At the PBE0-D3(BJ)//ωB97X-D3(BJ) level, the gas-phase dissociative ionization e⁻ + Mg(NH2)(NEtMe) → Mg(NH2)⁺ + NEtMe + 2 e⁻ (remark: not checked against measurements) shows a thermochemical threshold energy at 0 K of 9.96 eV.
At the CCSD(T)//ωB97X-D3(BJ) level, the gas-phase dissociative ionization e⁻ + AlH2(NMe2) → AlH2⁺ + NMe2 + 2 e⁻ (remark: not checked against measurements) shows a thermochemical threshold energy at 0 K of 11.23 eV.
According to PBE0-D3(BJ)//ωB97X-D3(BJ), the gas-phase ion-pair formation e⁻ + GaH2(OtBu) → GaH(OtBu)⁺ + H⁻ + e⁻ (remark: not checked against measurements) has a thermochemical threshold energy at 0 K of 9.31 eV.
At the PBE0-D3(BJ)//ωB97X-D3(BJ) level, dissociative electron attachment to gas-phase HfCl4(C2H4) yielding Cl⁻ and HfCl3(C2H4) (remark: not checked against measurements) shows a thermochemical threshold energy at 0 K of 0.47 eV.
According to ωB97M-V//ωB97X-D3(BJ), the gas-phase ion-pair formation e⁻ + Mo(NMe2)2 → Mo(NMe2)⁺ + NMe2⁻ + e⁻ (remark: not checked against measurements) has a thermochemical threshold energy at 0 K of 8.79 eV.
At the ωB97M-V//ωB97X-D3(BJ) level, the gas-phase dissociative ionization e⁻ + GeCl3(OSiMe3) → GeCl3⁺ + OSiMe3 + 2 e⁻ (remark: not checked against measurements) shows a thermochemical threshold energy at 0 K of 12.88 eV.
At the ωB97M-V//ωB97X-D3(BJ) level, the gas-phase ion-pair formation e⁻ + SiHMeCl → SiHMe⁺ + Cl⁻ + e⁻ (remark: not checked against measurements) shows a thermochemical threshold energy at 0 K of 8.38 eV.
According to ωB97M-V//ωB97X-D3(BJ), the gas-phase ion-pair formation e⁻ + SiMe2(NH2) → SiMe(NH2)⁺ + CH3⁻ + e⁻ (remark: not checked against measurements) has a thermochemical threshold energy at 0 K of 9.84 eV.
At the CCSD(T)//ωB97X-D3(BJ) level, the reaction SO2Br(g) + e⁻ → SO2⁻(g) + Br(g) (remark: not checked against measurements) shows a thermochemical threshold energy at 0 K of -1.21 eV.
According to PBE0-D3(BJ)//ωB97X-D3(BJ), the gas-phase dissociative electron attachment e⁻ + Sn(hmds) → Sn + hmds⁻ (hmds: bis(trimethylsilyl)amido) (remark: not checked against measurements; an atom's spin-orbit lowering may be too small) has a thermochemical threshold energy at 0 K of 0.74 eV.
According to r2SCAN-D4//ωB97X-D3(BJ), the reaction WF3(OH)(g) + e⁻ → WF3⁻(g) + OH(g) (remark: not checked against measurements) has a thermochemical threshold energy at 0 K of 3.49 eV.
According to B2GP-PLYP-D3(BJ)//ωB97X-D3(BJ), the Al(O2CH)2⁻ (rearranged structure) + O2CH product channel of electron attachment to Al(O2CH)3 in the gas phase (remark: not checked against measurements) has a thermochemical threshold energy at 0 K of 4.56 eV.
According to PBE0-D3(BJ)//ωB97X-D3(BJ), fragmentation of a free AlH molecule into Al⁺ + H⁻ by inelastic electron scattering (remark: not checked against measurements) has a thermochemical threshold energy at 0 K of 8.38 eV.
At the ωB97M-V//ωB97X-D3(BJ) level, the gas-phase dissociative electron attachment e⁻ + SiBr(OMe)3 → Si(OMe)3⁻ + Br (remark: not checked against measurements) shows a thermochemical threshold energy at 0 K of 2.91 eV.
At the r2SCAN-D4//ωB97X-D3(BJ) level, the gas-phase dissociative electron attachment e⁻ + In(allyl)Me → In(allyl)⁻ + CH3 (remark: not checked against measurements) shows a thermochemical threshold energy at 0 K of 0.41 eV.
At the r2SCAN-D4//ωB97X-D3(BJ) level, dissociative electron attachment to gas-phase YCl3(OH2) yielding Cl⁻ and YCl2(OH2) (remark: not checked against measurements) shows a thermochemical threshold energy at 0 K of 1.99 eV.
At the r2SCAN-D4//ωB97X-D3(BJ) level, the gas-phase dissociative electron attachment e⁻ + Si(NMe2)3(NEtMe) → Si(NMe2)2(NEtMe)⁻ + NMe2 (remark: not checked against measurements) shows a thermochemical threshold energy at 0 K of 2.93 eV.
According to r2SCAN-D4//ωB97X-D3(BJ), the gas-phase ion-pair formation e⁻ + Rh(acac) → Rh⁺ + acac⁻ + e⁻ (acac: acetylacetonato) (remark: not checked against measurements; a ground state's spin is unsure; an atom's spin-orbit lowering may be too small) has a thermochemical threshold energy at 0 K of 8.40 eV.
According to CCSD(T)//ωB97X-D3(BJ), the electron-impact fragmentation of CF2CFCF2 gas into the anion C2F3⁻ and the cation CF2⁺ (parent molecule: pentafluoroallyl radical) (remark: not checked against measurements) has a thermochemical threshold energy at 0 K of 12.18 eV.
At the B2GP-PLYP-D3(BJ)//ωB97X-D3(BJ) level, the gas-phase dissociative ionization e⁻ + HfCl3(OPh) → HfCl3 + OPh⁺ + 2 e⁻ (remark: not checked against measurements) shows a thermochemical threshold energy at 0 K of 13.28 eV.
At the r2SCAN-D4//ωB97X-D3(BJ) level, the gas-phase ion-pair formation e⁻ + SbHCl2 → SbCl2⁺ + H⁻ + e⁻ (remark: not checked against measurements) shows a thermochemical threshold energy at 0 K of 10.17 eV.
At the PBE0-D3(BJ)//ωB97X-D3(BJ) level, the reaction ZrF4(C2H4)(g) + e⁻ → ZrF3(C2H4)⁻(g) + F(g) (remark: not checked against measurements) shows a thermochemical threshold energy at 0 K of 3.95 eV.
According to ωB97M-V//ωB97X-D3(BJ), the gas-phase dissociative electron attachment e⁻ + SiMe2(NH2)2 → SiMe2(NH2)⁻ + NH2 (remark: not checked against measurements) has a thermochemical threshold energy at 0 K of 3.92 eV.
At the r2SCAN-D4//ωB97X-D3(BJ) level, the gas-phase dissociative electron attachment e⁻ + SnH2(iPr) → SnH(iPr) + H⁻ (remark: not checked against measurements) shows a thermochemical threshold energy at 0 K of 1.47 eV.